- BiCuBr4 in I41/a: HSE06 hybrid DFT calculated lowest direct bandgap 2.51 eV, bandgap calculated with spin–orbit coupling (SOC) 1.54 eV
- CuGe12Si16P3 in P1: HSE06 hybrid DFT calculated lowest direct bandgap 0.80 eV